Computed values

[r2SCAN+rVV10] SiH2Cl2 adsorbed on a bare amorphous Al2O3 slab, associative (non-dissociative) adsorption at 0.90 nm⁻² (remark: one small patch, and a learned potential made the glass; at best metastable, as a reacted form is lower in r2SCAN+rVV10): minimum Cl-Al distance between adsorbate Cl and surface Al = 2.48 Å, largest Δr(Si–Cl) upon adsorption = 0.069 Å, largest Δr(Si–H) upon adsorption = -0.008 Å